{"compound": "Be2Ni3F13", "space_group": "P-1, #2", "method": "r²SCAN+U", "theoretical density [g cm⁻³]": 3.53, "decomposition energy ΔE_d (compound minus competing phases) [meV per atom]": 31}
{"compound": "AgAuSe3", "space_group": "P2_1/m, #11", "method": "r²SCAN+rVV10", "volume [Å3/atom]": 25}